Computed values

Task: estimate the DFT (r2SCAN) result for SrAl2Ge2 (I4/mmm).
Answer: average Bader charge of Sr 1.44 e, average Bader charge of Al 1.69 e and average Bader charge of Ge -2.41 e

Task: estimate the r2SCAN+U result for NaCrTi2O6 (C2/c, no. 15).
Answer: cell volume per atom 12.3 Å³ per atom

Q: What does DFT (r2SCAN) give for Y7Zn2Te2 (Imm2, no. 44)?
A: The number of electrons in occupied 4d states per Y atom is 2.2, the yttrium 4d band centre (filled states only, Fermi level at zero) is -1.54 eV, the number of electrons in occupied 3d states per Zn atom is 9.9, the zinc 3d band centre (filled states only, Fermi level at zero) is -7.12 eV, the number of electrons in occupied 5s states per Te atom is 1.6 and the tellurium 5s band centre (filled states only, Fermi level at zero) is -12.50 eV.

Task: estimate the DFT (r2SCAN) result for Ba3SrRhO6 (R-3c).
Answer: minimum Rh–O interatomic distance 2.06 Å, minimum Sr–O interatomic distance 2.47 Å and minimum Ba–O interatomic distance 2.73 Å

Task: estimate the DFT (r2SCAN) result for Pt5Au3 (Cmmm, no. 65).
Answer: NN Pt–Pt separation 2.78 Å and NN Au–Au separation 2.80 Å

Q: What does DFT (r2SCAN) give for Hf3Ta3N (Fd-3m)?
A: The cell volume per atom is 17.5 Å³ per atom.

Q: What does r2SCAN+U give for CaMn2(P2O7)2 (P1, no. 1)?
A: The electric field gradient V_zz at Ca is -3.45 ×10²¹ V/m², the Ca quadrupolar asymmetry parameter η_Q is 0.88, the absolute value of the nuclear quadrupole coupling constant of calcium is 3.40 MHz and the position of the highest-frequency peak in the calcium NQR spectrum is 0.670 MHz.

Task: estimate the hybrid DFT (HSE06) result for Pb2HIO6 (P1, no. 1).
Answer: calculated minimum direct band gap 4.32 eV, calculated energy gap including spin-orbit interaction 3.90 eV and calculated E_g^dir (with SOC) 4.05 eV

Task: estimate the r2SCAN+U result for ZnMo2O4 (P-1, no. 2).
Answer: average QTAIM atomic volume of Zn 16.5 Å^3, average QTAIM atomic volume of Mo 11.8 Å^3 and average QTAIM atomic volume of O 12.3 Å^3

Task: estimate the r2SCAN+rVV10 result for AgCuSb2Se4 (C2).
Answer: electric field gradient V_zz at Ag -7.63 ×10²¹ V/m², Ag quadrupolar asymmetry parameter η_Q 0.90, electric field gradient V_zz at Cu 3.04 ×10²¹ V/m², Cu quadrupolar asymmetry parameter η_Q 0.47, absolute value of the nuclear quadrupole coupling constant of copper 16.2 MHz and position of the highest-frequency peak in the copper NQR spectrum 8.38 MHz

Task: estimate the hybrid DFT (HSE06) result for GaMoO4F (P4/nmm).
Answer: calculated energy band gap 4.47 eV

Task: estimate the DFT (r2SCAN) result for InF3 (Pm-3m).
Answer: ΔE_f -2.79 eV atom⁻¹
Measurements on InF3 (R-3c) find a formation enthalpy of -1189.9 kJ/mol (298 K).